Calculated properties

rhombohedral Ca2Rh3Sb (space group No. 166) by r²SCAN → occupation n_4d per Rh atom 8.7, band center ε_4d − E_F of occupied Rh states -2.08 eV, occupation n_5s per Sb atom 1.5, band center ε_5s − E_F of occupied Sb states -10.57 eV, occupation n_5p per Sb atom 3.7, band center ε_5p − E_F of occupied Sb states -4.10 eV